Calculations on rhombohedral La2RhSe (space group R-3m, #166) with OFR2 (remark: doubtful: it includes the strain energy of another functional's geometry) yield a formation enthalpy of -1.38 eV atom⁻¹.
With r2SCAN meta-GGA, we obtain for the monoclinic V3Se4 (010) surface (space group C2/m, #12) (t_film = 6.7 Å) (remark: not the ground state; doubtful) a conduction band minimum below the vacuum level of 4.99 eV.
Calculations on monoclinic Hf5Zr3N4 (space group Cm, #8) with DFT (PBEsol) yield an incompressibility of 173 GPa.
Calculations on the (010) surface of Nb2Co3Cu (space group Ama2) (4.1 Å film) with r2SCAN meta-GGA yield a surface energy σ of 2.48 J/m2.
With HSE06 hybrid DFT, we obtain for the (100) surface of Mn3Zn2Ga2 (space group C2/m) (9.0 Å film) (remark: doubtful) an electron work function of 4.03 eV.
Calculations on Ti substituting for Zr (8-fold site) in Zr5GaSn3 (space group P63/mcm) (1 in 20) with PET-OMAD-S (machine-learned potential) yield a substitutional energy of 0.40 eV.
Calculations on La substituting for Ba in Ba3NiO4 (space group R-3c) (1 in 12) with TM (remark: doubtful) yield a net μ_spin per cell of 1 Bohr magnetons and a highest spin moment of any atom of 1.335 Bohr magnetons.
Calculations on orthorhombic LaPtAuAl5 (space group Imm2, #44) with PET-OMat-S (machine-learned potential) yield a formation enthalpy of -0.71 eV atom⁻¹.
Calculations on hexagonal V2GaC (space group P6_3/mmc, #194) with v2-sregTM yield a mean density of states in a window of roughly ±0.4 eV centred on EF of 0.570 states/eV per atom.
With DFT-LDA, we obtain for a freestanding sheet of monoclinic Sn2WMo2S10 (space group Cm, #8) (2-layer slab) an E_vac − E_VBM of 5.87 eV.
With r2SCAN+rVV10, we obtain for the (001) surface of NbSi (space group P213) (7.5 Å film) a mean density of states in a window of roughly ±0.2 eV centred on EF of 0.543 states/eV per atom.
With r2SCAN+D3(BJ), we obtain for a neutral S-site vacancy (V_S) (next to 6 Sr) in trigonal RaSr2S3 (space group P-3m1, #164) (cell size N_atoms = 24) a net μ_spin per cell of 0.000 Bohr magnetons and a highest spin moment of any atom of 0.000 Bohr magnetons.
Calculations on a neutral Sr-site vacancy (V_Sr) (17-fold site) in orthorhombic Sr3Mg9Zn2 (space group Immm, #71) (relative to the pure elements, supercell of 42 atoms) with AM05 (remark: doubtful: it includes the strain energy of another functional's geometry) yield a formation energy E_f of 1.71 eV.
With optB88-vdW, we obtain for an Au atom occupying a Cu lattice site (Au_Cu) in tetragonal TiCuAl (space group I4mm, #107) (1 out of 9) (remark: doubtful: it includes the strain energy of another functional's geometry) a substitutional energy of -0.49 eV.
Calculations on β-LiPb with DFT (PBEsol) yield a mean density of states in a window of roughly ±0.4 eV centred on EF of 0.345 states/eV per atom.
With HISS+SOC, we obtain for a (100)-oriented slab of SrIn2Bi (slab thickness of about 10 Å, indexed in the ordered cell, In atoms nearest the surface replaced with Ga) an electron work function of 3.47 eV.
With DFT-LDA, we obtain for a neutral Al-site vacancy (V_Al) in cubic NaTl2AlF6 (space group Fm-3m, #225) (relative to the pure elements, supercell of 40 atoms) (remark: doubtful: it includes the strain energy of another functional's geometry) a formation energy E_f of 12.89 eV.
Calculations on the tetragonal Pb4SSe2Te (110) surface (space group P4/mmm, #123) (t_film = 15.4 Å) with DFT (PBEsol) yield a theoretical direct band gap of 0.289 eV.
With DFT (PBEsol), we obtain for the (110) surface of ZrAg2In (space group Fm-3m) (9.5 Å film) an electron work function of 4.55 eV.
Calculations on the triclinic Au8ZnAl2 (100) surface (space group P-1, #2) (t_film = 9.0 Å) with HSE06 hybrid DFT yield a theoretical energy gap of 0.00 eV.
Calculations on a neutral Al vacancy (next to 1 As and 3 P) in GaAl3P2As2 (space group P3m1) (32-atom cell) with DFT-LDA (remark: doubtful: the moment doesn't fit the electron count, so bands are partly filled on this k-mesh) yield a theoretical largest eigenvalue gap in the neighborhood of the Fermi level of 0.999 eV and a theoretical HOMO-LUMO gap of 0.000 eV.
Calculations on Sc3AsTe (space group P21/m) with DFT-LDA yield a mean density of states in a window of roughly ±0.2 eV centred on EF of 0.884 states/eV per atom.
Calculations on Sr substituting for Rh in Ti2Rh (space group I4/mmm) (1 in 9) with r2SCAN+SOC yield a mean density of states in a window of roughly ±0.4 eV centred on EF of 0.784 states/eV per atom.
Calculations on cubic MgScRhZn (space group F-43m, #216) with DFT (PBEsol) (remark: without LO-TO splitting) yield an ω_max(Γ) of 281 cm⁻¹.